DFT results

Task: estimate the r2SCAN+rVV10//rev-vdW-DF2 result for the reaction Mo(acac)3(g) + 5/4 CH3CH2OH(g) → Mo(s) + 7/2 CH3CCC(CH3)O(g) + 15/4 H2O(g) (acac: acetylacetonate) (remark: this method missed its lab check, putting depositions too far uphill).
Answer: electronic reaction energy 9.61 eV, reaction free energy with each gas at 1 bar (200 °C) 4.66 eV, reaction free energy with each gas at 1 bar (300 °C) 3.71 eV and reaction free energy with each gas at 1 bar (400 °C) 2.77 eV

Task: estimate the r2SCAN on HSE06 geometries result for B on C's site next to B on Si's site in 3C-SiC in F-43m (3C polytype, charge -1, spin 1/2, about C3v symmetry, nucleus: Si with 4 C at 1.88 to 1.89 Å, 4.79 Å from the atom with the most spin, mean of 3 alike) (remark: the isotropic part lacks core polarization).
Answer: isotropic ²⁹Si hyperfine coupling a -1.66 MHz and axial ²⁹Si hyperfine coupling b (A∥ = a + 2b) -0.62 MHz

Task: estimate the ωB97M-V/SMD//B3LYP-D4 result for the Ge–Si bond oxidation reaction between GeH(SiH3)(OH)-SiH3 (cluster representation of SiGe) and the aqueous H2O2/HF system (3 additional explicit water molecules, 1 M preassociated etchant, stepwise oxidation) (remark: this method missed its lab check).
Answer: electronic energy of the reactant complex relative to the separated reactants -34.0 kJ/mol, electronic energy of the first transition state relative to the separated reactants (Si-F forms and 2 H transfers) -0.2 kJ/mol, electronic energy of the intermediate relative to the separated reactants (with the bond whole) -34.1 kJ/mol, electronic energy of the second transition state relative to the separated reactants (Ge-O forms, Si-O forms, Ge-Si breaks, O-O breaks and 2 H transfers) 29.2 kJ/mol and electronic energy of the product complex relative to the separated reactants -493.4 kJ/mol

Task: estimate the r2SCAN+rVV10 result for one Cl2 molecule in GeS2 with an amorphous structure (energetically preferred site in one glass model, centered 2.84 Å from the nearest atom of the unperturbed network, closest approach Cl–S at 2.61 Å, guest at rest) (remark: a learned potential made the glass; for the intact gas, which may also react with the glass).
Answer: Bader charge of the molecule -0.23 e, bond length in the molecule 2.094 Å, largest displacement of an atom of the glass 0.60 Å and strain energy of the glass 0.23 eV

Q: What does r2SCAN+rVV10 give for V_O near the nitrided SiO2/polar-face 4H-SiC interface (0.6 Å into the amorphous SiO2 from interface 2, the C face, (000-1), of 4H-SiC against nitrided SiO2, total charge 0, reaction: Si-C + H2 → Si-H + H-C) (remark: one path at one site in one model; may include a change elsewhere in the stack; the reactants have a lower arrangement; not checked against measurements)?
A: The forward barrier is 1.97 eV and the reaction energy (final less initial state) is -0.37 eV.

Task: estimate the optB88-vdW//rev-vdW-DF2 result for the reaction Ni(tmeda)Cl2* + Al(CH3)3* → Ni(tmeda)Cl* + Al(CH3)3Cl* on Ni(111) (tmeda: tetramethylethylenediamine) (remark: the same calculation in rev-vdW-DF2 missed its lab check; the path may rise further; only an estimate, as no saddle converged; the top lies below the separated reactants or products).
Answer: activation barrier from the separately adsorbed reactants -0.29 eV

Q: What does RPBE//r2SCAN+rVV10 give for the removal of one surface atom as ZnCl2(g) on amorphous InGaZnO4 with 7.7 oxygen atoms per nm² of its clean surface exchanged for chlorine at 2 Cl per O (1.16 nm² surface cell) (remark: not checked against measurements; a rebuilt layer, which a real surface needn't reach; an upper bound; one patch of a glass that a learned potential made)?
A: The removal energy (at the easiest site found, with any ligands taken from the surface) is 0.97 eV.

Q: What does r2SCAN+rVV10 give for the band of the Hf-F stretch of F bonded to Hf and Mo (one mode per cell) at the reacting site after the step O-MoF5* + H2O → O-MoF4(OH)* + HF (earlier: MoF6 binds at O-H and loses F as HF) on hydroxylated monoclinic HfO2(-111) slab carrying 2.3 bridging and 2.3 terminal OH groups per square nanometer (cell area 1.3 nm²) (remark: not checked against measurements; other bonds also changed, which the equation doesn't show; the product may have lower forms; less sure, as it couples to atoms that were held)?
A: The infrared intensity (per cell, field normal to the surface) is 4.3 km/mol.

Q: What does r2SCAN ΔSCF on r2SCAN+rVV10 geometries give for a C atom (bonded to 3 H and O) of intact adsorbed MeOH on bare β-Ga2O3(010) (coverage 0.73 per nm²) (remark: not checked against measurements; the surface is metastable, as it has a lower form)?
A: The core-level C 1s binding-energy shift (relative to C bonded to 3 H and O in gaseous MeOH) is 0.12 eV, the initial-state part of the C 1s shift (relative to C bonded to 3 H and O in gaseous MeOH) is 1.43 eV and the final-state (screening) part of the C 1s shift (relative to C bonded to 3 H and O in gaseous MeOH) is -1.31 eV.

Task: estimate the HSE06 on r2SCAN geometries result for an O atom (bonded to 4 In; 3.06 Å from the defect) at an O vacancy (charge 0; the missing O was bonded to 3 In; nearest metals In at 2.1 Å, In at 2.2 Å, In at 2.8 Å, In at 3.6 Å and In at 3.6 Å) in amorphous InGaZnO_x (In/Ga/Zn molar ratio 10/1/1) (remark: such values missed their lab check; a learned potential made the glass; it may ionize in a larger cell; includes a lasting rearrangement of the glass).
Answer: quadrupole coupling C_Q of ¹⁷O 3.04 MHz

Q: What does PBE0-D3(BJ)//ωB97X-D3(BJ) give for the gas-phase ion-pair formation e⁻ + BCl(NMe2) → BCl⁻ + NMe2⁺ (rearranged) + e⁻ (remark: not checked against measurements)?
A: The thermochemical threshold energy at 0 K is 9.66 eV.

Q: What does optB88-vdW//rev-vdW-DF2 give for PH adsorbed on Al-terminated Ni2Al3(10-11) (remark: the same calculation in rev-vdW-DF2 missed its lab check)?
A: The formation energy (against PH3(g) and H2(g)) is -1.40 eV.